We ran rev-vdW-DF2//r²SCAN+rVV10 on ZnEt2 adsorbed on amorphous Al2O3 with 7.2 OH per nm² (coverage 0.45 per nm², intact) (remark: not checked against measurements; one small patch, and a learned potential made the glass; the surface is metastable, as it has a lower form; at best metastable, as a reacted form is lower in r2SCAN+rVV10) and found that its binding energy to the surface (negative if bound) is -0.81 eV.